Calculated properties

We ran r2SCAN meta-GGA on neutral Vac_Ag (next to 6 Ag and 6 Cu) in Ag₅Cu₄ (P31m, No. 157) (27-atom cell, Ag-rich) (remark: doubtful) and found that its energy of formation is 0.84 eV.